Simulation summary

reaction Zr(MeCp)(CH3)* → Zr(CH3)* + (MeCp)* on Al-terminated D023-ZrAl3(110)
functional: r2SCAN+rVV10//rev-vdW-DF2
remark: the same calculation in rev-vdW-DF2 missed its lab check
ETS − EIS, with the adsorbed reactant as initial state: 2.63 eV

Cl-terminated Si(100)-(2×1) (one Cl per dimer atom), etch step (*Si)2(*SiCl)SiCl + HCl(g) → (*Si)2SiCl2 + *SiHCl (HCl breaking the Si-Si dimer bond; doped with As; As in place of a subsurface Si, two bonds from the site), A_cell = 1.18 nm²
functional: r2SCAN+rVV10
remark: a state is metallic, and so sensitive to the k-mesh; for very heavy doping, and the dopant's effect is uncertain by about 0.1 eV
product Si-Cl bond length (new bond): 2.06 angstrom
product Si-H bond length (new bond): 1.51 angstrom

In-Zn-O in the amorphous phase (In:Zn at. ratio 5:1), O atom (bonded to 3 In and 1 Zn at 2.04 to 2.28 Å), sample 6, generated by quenching, no defect introduced
functional: r2SCAN with semicore states
remark: such values missed their lab check; a learned potential made the glass
nuclear quadrupole coupling constant C_Q of ¹⁷O: -3.07 MHz

clean Ge(100)-p(2×2) with buckled dimers, N atom (in C6H18N3Ti; bonded to 2 C and Ti, and to Ge of the surface) of the adsorbed product of the step Ti(NMe2)4 → Ti(NMe2)3* + NMe2*, at a coverage of 0.78/nm²
functional: HSE06 ΔSCF on r2SCAN+rVV10 geometries
remark: not checked against measurements; the product may have lower forms
N 1s core-level shift (CLS) referenced to N bonded to 2 C and Ti in a free Ti(NMe2)4 molecule: 1.02 eV

ordered Hf₀.₅Zr₀.₅O₂ [Pc, No. 7], aluminum on the hafnium site neighboring interstitial hydrogen, spin-1/2 center of approximate C1 symmetry in the +1 charge state, polar o-phase, Hf and Zr ordered on alternate (001) planes
functional: DD-PBE0 on HSE06 geometries
remark: a lower, rearranged state exists
integrated spin density summed over all Al sites: -0.01 electrons
integrated spin density summed over all H sites: 0.01 electrons
integrated spin density summed over all Hf sites: -0.02 electrons
integrated spin density summed over all O sites: 1.03 electrons
integrated spin density summed over all Zr sites: -0.01 electrons

ZrSiO₄ [I4₁/amd, No. 141], nitrogen on the oxygen site neighboring an oxygen vacancy defect, charge +2, spin 1/2, about Cs symmetry, nucleus: O with 1 Si at 1.63 Å and 2 Zr at 2.15 to 2.29 Å, 2.89 Å from the atom with the most spin, mean of 2 alike
functional: HSE06
¹⁷O A_iso: -1.71 MHz
¹⁷O anisotropic HFCC A_aniso (A∥ = A_iso + 2A_aniso): -2.11 MHz
¹⁷O nuclear quadrupole coupling e²Qq/h: -3.06 MHz
asymmetry of the EFG tensor: 0.74
local spin population from Voronoi analysis: 0.010 electrons
l = 1 component of the spin population in the atom's PAW sphere: 0.009 electrons

amorphous InGaZnO_x (In/Ga/Zn molar ratio 4/1/1), O atom (bonded to 3 In and 1 Ga; 3.37 Å from the defect) at an O vacancy (charge +2; the missing O was bonded to 3 In; nearest metals In at 2.3 Å, In at 2.4 Å, In at 2.8 Å, In at 3.6 Å and In at 3.6 Å)
functional: LAK on r2SCAN geometries
remark: such values missed their lab check; a learned potential made the glass; includes a lasting rearrangement of the glass; the sign means little, as η is near 1
nuclear quadrupole coupling constant C_Q of ¹⁷O: 3.49 MHz

amorphous-phase In₂O₃, O atom (bonded to 3 In; 3.04 Å from the defect) at an O vacancy with one H 3.8 Å away (charge -1; as H on metal; the missing O was bonded to 3 In; the metals nearest to the vacant site are In at 1.8 Å, In at 1.9 Å, In at 2.2 Å, In at 3.5 Å and In at 3.5 Å)
functional: r2SCAN
remark: not checked against measurements; a learned potential made the glass; it may ionize in a larger cell; metals trap two of the electrons, and in HSE06 such forms are almost never as stable as charge +1; without the cell's charged background, about 0.2 eV higher per unit of positive charge; with the core hole its sign may differ
initial-state O 1s core-level shift (CLS) from the mean O binding energy in the defect-free film: 0.16 eV
initial-state O 1s core-level binding energy shift relative to the same atom in the defect-free structure: 0.30 eV

zinc-blende GaAs, nitrogen on the arsenic site neighboring zinc on the gallium site, charge -1, atom: N with 3 Ga at 2.02 Å and 1 Zn at 2.12 Å, part of the defect
functional: r2SCAN
net Bader charge on N in the ground state: -1.37 e

SiH(OCH₃)₃ + H₂ → SiH₂(OCH₃)₂ + CH₃OH (gas-phase protonolysis)
functional: ωB97M-V//ωB97X-D3(BJ)
remark: this method missed its lab check on activation energies
enthalpy of the singlet transition state relative to the separated reactants at 298 K: 216.2 kJ/mol

amorphous InGaZnO_x (In/Ga/Zn molar ratio 1/3/2), O atom (bonded to 1 In and 2 Ga; 2.94 Å from the defect) at interstitial H (charge -1; as H on metal; nearest metals In at 1.8 Å, In at 2.3 Å, Ga at 2.4 Å, Ga at 2.7 Å and Ga at 3.1 Å)
functional: r2SCAN
remark: not checked against measurements; a learned potential made the glass; usually not the lowest form at this charge; includes a lasting rearrangement of the glass; without the cell's charged background, about 0.2 eV higher per unit of positive charge; with the core hole its sign may differ
initial-state O 1s core-level shift (CLS) from the mean O binding energy in the defect-free film: 0.18 eV
initial-state O 1s core-level binding energy shift relative to the same atom in the defect-free structure: -0.14 eV

SiC [P6₃mc, No. 186], cleavage on the (0001) plane, 6H, interlayer spacing 1.89 Å at the cut, complementary Si- and C-terminated faces
functional: PBEsol on rescaled r2SCAN geometries
remark: not checked against measurements
maximum traction under rigid separation (estimated at the r2SCAN peak-traction opening): 55.7 GPa

amorphous InGaZnO_x (In/Ga/Zn molar ratio 1/1/2), O atom (neighbours Ga at 1.84 Å (which has 4 O), Ga at 1.88 Å (4 O), Zn at 1.95 Å (4 O)), sample 7, generated by quenching, no defect introduced, smeared by 1 eV, energy axis anchored to the peak position measured for ZnO
functional: LAK with a full core hole on r2SCAN geometries
remark: not checked against measurements; a learned potential made the glass
σ_peak (O K-edge absorption, 1st of 2 peaks): 1.15 Mb
σ_abs at O K-edge peak 2 of 2: 0.56 Mb

bare In₀.₅Ga₀.₅As(110) slab, etch step *AsH + HCl(g) → Cl (on 1 In) + *AsH-H (HCl splitting its H-Cl bond; once the site has reacted with 1 HCl), A_cell = 1.46 nm²
functional: transition-state theory on RPBE//r2SCAN+rVV10
remark: not checked against measurements; a barrierless path may exist; the alloy is an ordered stand-in
log base 10 of the number of barrier crossings per second per open site from the gas at 250 °C and 1 Torr: -2.8
log base 10 of the number of barrier crossings per second per open site from the gas at 600 °C and 1 Torr: -0.4
log10 of the rate constant in s⁻¹ for passage from the adsorbed state through the TS at 25 °C: -0.4
log10 of the rate constant in s⁻¹ for passage from the adsorbed state through the TS at 250 °C: 5.4

C-type Y₂O₃, aluminum on the yttrium site neighboring germanium on the yttrium site, charge 0, spin 1/2, on the Y site with 6 O at a mean 2.28 Å and the Y site with 6 O at a mean 2.28 Å, about C1 symmetry, nucleus: O with 3 Y at 2.16 to 2.23 Å, 2.63 Å from the atom with the most spin
functional: HSE06
remark: this charge is never the stable one
l = 1 component of the spin population in the atom's PAW sphere: 0.048 electrons

monoclinic ZrO2 [P21/c], N on O's site next to Si on Zr's site, charge -1, at a 4-fold site of O, C1 symmetry, local vibrational mode: the 2nd highest of 3
functional: RPBE at r2SCAN's lattice
remark: its lab check passed, but had no case like this; may lie within the host's longitudinal optical band
harmonic wavenumber: 808 cm-1

aqueous cleavage of the Si-O bond of Si(NH2)(OH)2-OSiH3 (a cluster model of silicon oxynitride) by HO2⁻ (keeping its O-O bond), with 3 extra explicit water molecules and 1 M etchant, via an associative route
functional: DLPNO-CCSD(T)/CBS//B3LYP-D4 plus ωB97M-V/SMD solvation
remark: this method missed its lab check
free energy of the pre-reaction complex with respect to the isolated reactants at 25 °C: -2.4 kJ/mol
Gibbs energy of activation for TS1 measured from the separated reactants (Si-O formation and H transfer, 25 °C): 45.5 kJ/mol
Gibbs energy change from the separated reactants to the first intermediate (adduct) at 25 °C: 9.0 kJ/mol
free energy of the hydrogen-transfer transition state TS2 with respect to the isolated reactants at 25 °C: 23.2 kJ/mol
free energy of intermediate 2 (an adduct) with respect to the isolated reactants at 25 °C: 1.6 kJ/mol
Gibbs free energy of TS3 (Si-O bond formation) relative to the separated reactants at 25 °C: 37.4 kJ/mol

clean (111) surface of Cu₂O, O atom (in CH3O3S; bonded to S, and to Cu of the surface) of reacted MeSO3H (split into CH3O3S (on Cu) and H (on O)), at a coverage of 0.81/nm²
functional: HSE06 ΔSCF on r2SCAN+rVV10 geometries
remark: its lab check passed, but had no case like this; another termination may be more stable; the surface is metastable, as it has a lower form; includes a rearrangement of the slab; other products may be lower
BE(O 1s) relative to E_vac of the surface prior to adsorption (single-line experimental calibration): 537.08 eV
ΔEB(O 1s) relative to the substrate line: 1.41 eV

HfO2 [Pca21], Sc on Hf's site, charge 0, spin 1/2, about C1 symmetry, nucleus: Hf with 7 O at 2.03 to 2.24 Å, 2.24 Å from the atom with the most spin
functional: HSE06
remark: a lower, rearranged state exists; the electron may be partly the host's own
local spin population from Voronoi analysis: -0.010 electrons
l = 1 component of the spin population in the atom's PAW sphere: -0.001 electrons
atomic d spin population ρd (PAW sphere): -0.010 electrons

CoSi₂ [Fm3̄m, No. 225], He trapped at a vacancy of Si, He coordinated by 7 Si and 6 Co
functional: PBEsol on rescaled r2SCAN geometries
remark: not checked against measurements; a site further from the vacancy may bind it more
vacancy trapping energy of interstitial helium neglecting zero-point energy (positive when trapping is favorable): -0.02 eV
trapping energy of interstitial helium at the vacancy (positive if trapping is favourable, including r2SCAN zero-point energy): -0.02 eV

Ga-Zn-O in the amorphous phase (Ga:Zn at. ratio 1:2), Zn atom (with a share of the trapped electrons; neighbours O at 1.96, 2.01 and 2.16 Å; nearest metal Ga at 2.61 Å; 1.9 Å from the defect) at an O vacancy holding one H (charge -1; as H on metal; the missing O was bonded to 1 Ga and 3 Zn; nearest metals Ga at 1.7 Å, Zn at 1.9 Å, Zn at 2.1 Å, Zn at 2.3 Å and Ga at 3.5 Å)
functional: LAK ΔSCF on r2SCAN geometries
remark: not checked against measurements; a learned potential made the glass; metals trap two of the electrons, and in HSE06 such forms are almost never as stable as charge +1; without the cell's charged background, about 0.2 eV higher per unit of positive charge
Zn 2p core-level binding energy shift relative to the Zn average in the defect-free film: -0.12 eV

OH-terminated α-cristobalite SiO₂(101) bearing 4.9 single Si–OH groups per square nanometer, O atom (in C10H10O3Y; bonded to O and C; one of 2 alike) of the adsorbed product of the step O-Y(C5H5)2* + O3 → O-Y(C5H5)(C5H5O3)* (earlier: YCp3 binds at O-H and loses Cp as CpH), at a coverage of 0.61/nm²
functional: r2SCAN+rVV10
remark: the product may have lower forms
interatomic distance between bonded O atoms: 1.43 angstrom
bond length d(O-C): 1.45 angstrom
perpendicular height above the outermost heavy atom of the adsorbate-free substrate: 1.4 angstrom

tellurobismuthite (Bi₂Te₃), rhodium on the bismuth site
functional: DD-RSH-CAM
remark: this method missed its lab check
only stable charge state: 0.00 e

(110)-oriented tungsten with 4.7 × 10¹⁴ fluorine atoms/cm² added to its bare surface, recoil ejection of WF from the surface, 11.75 eV outward recoil normal to the surface applied to all of WF including shared ligands, one trajectory, 10 W-W, 1 W-F, 1 F-W bonds to the surface, W 1.52 Å below the highest atom, A = 0.85 nm², T = 0 K
functional: r2SCAN molecular dynamics
WF displacement along the outward normal at t = 175.04 fs: 3.52 angstrom
WF displacement along the outward normal at t = 233.88 fs: 4.01 angstrom

amorphous InGaZnO_x (In/Ga/Zn molar ratio 2/1/1), O atom (bonded to 1 In, 1 Ga and 2 Zn; to 1 In, 1 Ga and 1 Zn without the defect; 3.44 Å from the defect) at interstitial H (charge -1; as a hydroxyl; nearest metals Ga at 2.4 Å, In at 2.5 Å, Ga at 2.7 Å, Zn at 2.7 Å and In at 2.7 Å)
functional: r2SCAN
remark: such values missed their lab check; a learned potential made the glass; metals trap two of the electrons, and in HSE06 such forms are almost never as stable as charge +1; includes a lasting rearrangement of the glass
nuclear quadrupole coupling constant C_Q of ¹⁷O: 3.46 MHz
asymmetry ηQ of the quadrupole coupling tensor: 0.21

wurtzite AlN [P63mc], Ca on Al's site next to a vacancy of N, charge +1, spin 1/2, about Cs symmetry
functional: HSE06
integrated spin density summed over all Al sites: 0.58 electrons
integrated spin density summed over all Ca sites: 0.16 electrons
integrated spin density summed over all N sites: 0.25 electrons

(001)-oriented polar orthorhombic Hf₀.₅Zr₀.₅O₂ (space group Pca2_1) between short-circuited (110)-oriented tungsten electrodes, film thickness 8 cation layers, ordered cations, bcc W constrained to the film's in-plane lattice, abrupt junctions, one domain, P vs. cubic fluorite, top interface fully Sc-substituted in its last cation plane and deficient by 1/2 O per cation of that plane, P towards the substituted interface
functional: RPBE on r2SCAN+rVV10 geometries
remark: not checked against measurements; the film became distorted at an interface
change in electron barrier height at the top interface relative to the stoichiometric interface: -1.11 eV

Al3Sc [Pm-3m], free-standing 0.47 nm thick (111) film, 2 atomic layers, 300 K, current along [10-1]
functional: r2SCAN
remark: not checked against measurements
conductivity normalised by its bulk value at the same constant τ: 0.671

B4 ZnO, lithium on the zinc site neighboring lithium on the zinc site, charge -1, spin 1/2, about C1 symmetry, nucleus: Zn with 4 O at 1.94 to 1.99 Å, 1.99 Å from the atom with the most spin
functional: r2SCAN on HSE06 geometries
remark: the isotropic part lacks core polarization
⁶⁷Zn isotropic hyperfine interaction A_iso: -21.2 MHz
b(⁶⁷Zn) (hyperfine convention A∥ = a + 2b): 3.12 MHz

amorphous In-Ga-Zn oxide (In:Ga:Zn = 3:1:1), Ga atom (bonded to 4 O; 2.57 Å from the defect) at interstitial H (charge -1; as a hydroxyl; nearest metals Ga at 2.6 Å, Ga at 2.7 Å, In at 2.7 Å, In at 2.8 Å and In at 3.2 Å)
functional: LAK on r2SCAN geometries
remark: such values missed their lab check; a learned potential made the glass; metals trap two of the electrons, and in HSE06 such forms are almost never as stable as charge +1
gallium-71 quadrupolar coupling C_Q: -15.4 MHz

tetragonal SrTiO₃, copper on the titanium site, net spin moment: 1 μB for charge 0, 2 μB for charge -1, metastable defect configuration for charge 0
functional: HISS
remark: may be a broken-symmetry spin state; depends on the cell's size; the host itself traps this carrier about as well; may include a distortion of the host itself; this method missed its lab check
acceptor ionization energy (0/1−): 0.60 eV
(0/1−) charge transition level below the CBM: 3.46 eV

Ge-Ge bond oxidation of Ge(GeH₃)₂(OH)-GeH₃ (germanium cluster model) by H₂O₂ with NH₃ in aqueous solution, 3 additional explicit water molecules, 1 M preassociated etchant, stepwise oxidation
functional: PBE0-D3(BJ)/SMD//B3LYP-D4
remark: this method missed its lab check
free energy of the pre-reaction complex with respect to the isolated reactants at 25 °C: 13.4 kJ/mol
ΔG of the adduct intermediate with respect to the separate reactants at 25 °C: 41.1 kJ/mol
G_rel of TS2 (Ge–O formation + Ge–Ge scission + O–O scission + H transfer, 25 °C, zero at isolated reactants): 95.0 kJ/mol
relative free energy of the product complex (PC) at 25 °C, with the sum of the isolated reactants set to zero: -330.4 kJ/mol